DFT results

SrOs2O6 in P-31m
functional: r2SCAN meta-GGA
B0: 104 GPa

Al₃Co₃VNb₂Li₃ in Cc
functional: DFT (PBEsol)
B0: 137 GPa

AgPt₆Zr in P4/mmm
functional: HSE06 hybrid DFT
B0: 226 GPa

MnS5F in P1
functional: rVV10
B0: 31 GPa

PbSn2S2Se in Cmc21
functional: DFT (PBEsol)
B0: 36 GPa

Ta₂BP in P6₃/mmc
functional: DFT (PBEsol)
B0: 236 GPa

ordered PbTe₀.₈₇₅Se₀.₁₂₅ in Fmm2
functional: PET-OMAD-S (machine-learned potential)
B0: 39 GPa

CrNbB₈ in C2/m
functional: DFT (PBEsol)
B0: 267 GPa

TiNb2Si6 in C222
functional: r2SCAN meta-GGA
B0: 173 GPa

MoNbTi₂C₄ in R3̄m
functional: PET-OMAD-S (machine-learned potential)
B0: 267 GPa

ordered InSe₀.₇₅S₀.₂₅ in Pm
functional: rVV10
B0: 29 GPa

RhMg₂Sr in Cmcm
functional: PET-OMAD-S (machine-learned potential)
B0: 41 GPa

zeta-Ti₄N₃
functional: MEAM (force field)
remark: doubtful: the cell is unstable against strain in DFT
B0: 215 GPa

Y₃Sb₂Se in P3̄m1
functional: PET-OMAD-S (machine-learned potential)
B0: 67 GPa

WRh8 in I4/mmm
functional: MACE-MPA-0 (machine-learned potential)
B0: 282 GPa

ordered MoTa₁.₅Nb₀.₅AlC₃ in Pm
functional: PET-MAD-S 1.6 (machine-learned potential)
B0: 236 GPa

Ga₃In₄Te₆Se in P1̄
functional: DFT (PBEsol)
B0: 52 GPa

AlAu₂Ca₂ in C2/c
functional: PET-OMat-S (machine-learned potential)
B0: 54 GPa

Ag₇Pd₂ in P3̄1m
functional: EAM (force field)
B0: 110 GPa

RuCr₄ in I4/m
functional: MACE-MPA-0 (machine-learned potential)
B0: 208 GPa

MgK₂GeS₄ in C2
functional: SevenNet-l3i5 (machine-learned potential)
B0: 25 GPa

Ta₃Ba₄NaO₁₂ in Im3̄m
functional: MACE-MPA-0 (machine-learned potential)
B0: 121 GPa

ordered In₀.₄Al₀.₆P₀.₆As₀.₄ in Imm2
functional: DFT (PBEsol)
B0: 73 GPa

VMo in Fd-3m
functional: DFT (PBEsol)
B0: 241 GPa